Computed values

When B3 aluminium phosphide (-2.4% biaxial strain in the (110) plane) is calculated with TPSS, the total energy per atom referenced to zero strain is 13.47 meV/atom and the avg. in-plane stress (+ = tension) is -4.368 GPa.
We ran DFT-PBE on cubic zinc sulphide (+0.75% shear strain between [001] and [110]) and found that its total energy per atom referenced to zero strain is 0.173 meV/atom and its τ is 0.345 GPa.
We ran DFT (LDA) on Ge3Si3N8 in C2 (+2.4% uniaxial strain along [001], other dimensions held) and found that its total energy per atom referenced to zero strain is 6.044 meV/atom and its σ (uniaxial, tension positive) is 8.013 GPa.
We ran MACE-MPA-0 (machine-learned potential) on SrCaGaTaO6 in I-4, tetragonal (+3.6% biaxial strain in the (001) plane, other dimensions held) and found that its total energy per atom referenced to zero strain is 28.95 meV/atom and its avg. in-plane stress (+ = tension) is 9.485 GPa.
We ran DFT-PBEsol on BaCaSb4O12 in P-31m (+1.6% biaxial strain in the (0001) plane) and found that its total energy per atom referenced to zero strain is 6.128 meV/atom and its avg. in-plane stress (+ = tension) is 4.303 GPa.
When GeSi3 in R3m (-3% biaxial strain in the (0001) plane) is calculated with DFT-PBE, the total energy per atom referenced to zero strain is 25.10 meV/atom and the avg. in-plane stress (+ = tension) is -6.579 GPa.
When ordered Ga0.2Al0.8As in R3m, rhombohedral (+1% biaxial strain in the (11-20) plane, other dimensions held) is calculated with DFT-PBEsol, the total energy per atom referenced to zero strain is 2.329 meV/atom and the avg. in-plane stress (+ = tension) is 1.661 GPa.
When rhombohedral BaTiO3 in R3m (-3.6% uniaxial strain along [1-100]) is calculated with rigid-ion Morse (force field) (remark: doubtful), the total energy per atom referenced to zero strain is 13.40 meV/atom and the σ (uniaxial, tension positive) is -9.406 GPa.